Calculated properties

We ran DFT (LDA) on Pr2O2Se (P-3m1) and found that its magnetic moment per atom is 0.80 μB/atom.
When Fe3Co2Ni7 (P-4m2) is calculated with DFT-r2SCAN, the magnetic moment per atom is 1.41 μB/atom.